{"formula": "MnAu", "sg": "Pm-3m", "xc": "LDA", "volume [Å3/atom]": 14.8}